First-principles data

| compound | symmetry | system | functional | remark | result | observed |
|---|---|---|---|---|---|---|
| Pb2Lu2O5 | #123 | - | MACE-MPA-0 (machine-learned potential) | - | volume per atom 16.4 Å³/atom | - |
| MgNi2Ga | Pm-3m | - | HSE06 | doubtful: it includes the strain energy of another functional's geometry | energy per atom referenced to the Fm-3m atomic arrangement 4.612 meV per atom | - |
| Pt7Ag | #225 | - | PET-OMat-S (machine-learned potential) | - | polycrystalline P-wave velocity 3.916 km s⁻¹; shear sound speed (polycrystalline) 1.691 km s⁻¹; θD from elastic constants 226.9 K | - |
| Ni3Pd2Cu | #164 | at 3 GPa | PBEsol | - | total magnetic moment per atom 0.36 μB/atom | - |
| SrHOCl | #186 | +2.25% (11-20) biaxial strain | r2SCAN | doubtful | harmonic average of the effective mass of holes over crystal directions 2.004 mₑ | - |
| Sc3RuGa2Zn3 | #189 | - | r2SCAN | - | bulk modulus B 96 GPa | - |
| Sc2PdSb3 | #115 | -0.75% (001) biaxial strain | SCAN+rVV10 | - | volume per atom 22.1 Å³/atom | - |
| Tl2GeSe3 | #2 | +0.75% (001) biaxial strain | HSE06 | - | calculated energy band gap 1.82 eV | unstrained Tl2GeSe3 (triclinic, P-1): band gap = 1.7 eV |
| Nb2Fe3Sn2 | R3m | - | r2SCAN | - | volume per atom 15.5 Å³/atom | - |
| anti-ThCr2Si2-type La2BiO2 | - | - | HSE06 | doubtful: it includes the strain energy of another functional's geometry | ΔEf -2.86 eV/atom | - |
| RuAg4Cu5 | #156 | - | r2SCAN | - | DOS near EF (about ±0.2 eV) 0.389 states/eV per atom; spin polarization P close to the Fermi level -8.72 %; maximum site-projected spin moment 1.074 μ_B | - |
| Cd2SiGeP3Bi | #1 | - | PET-MAD-S 1.6+D3(BJ) (machine-learned potential) | - | VRH shear modulus G 28.54 GPa; Young's modulus E in the Hill approximation 74.59 GPa; Poisson's ratio (Hill) 0.307; polycrystalline P-wave velocity 4.338 km s⁻¹; shear sound speed (polycrystalline) 2.290 km s⁻¹; θD from elastic constants 264.5 K | - |